{"compound": "PdAu", "space_group": "R-3m", "method": "GGA-PBEsol", "mean atomic volume [Å³ per atom]": 15.9}
{"compound": "DyCo2Ni", "space_group": "R-3m", "method": "GGA-PBE", "heat of formation [eV atom⁻¹]": -0.26}